Formula	Case	Theory	Remark	Lattice thermal conductivity (LTC) with 1 × 10^17 defects/cm^3 at T = 300 K [W/m-K]	Phononic thermal conductivity at 300 K with 1 × 10¹⁸ defects per cubic centimeter [W/m-K]	κ_ph (T = 300 K, n_def = 1 × 10¹⁹ cm⁻³) [W/m-K]	κ_L at 300 K with 1 × 10²⁰ defects/cm³ [W/m-K]	Phonon thermal conductivity at 300 K and a defect density of 1 × 10²¹ cm⁻³ [W/m-K]
2H-aluminum nitride	Zn_i defect, charge +2, no free-carrier scattering, averaged over directions	r2SCAN + T-matrix and Boltzmann transport	this method missed its lab check on dopants that give free carriers; the defect's scattering is probably a little low	343	330	262	121	38.3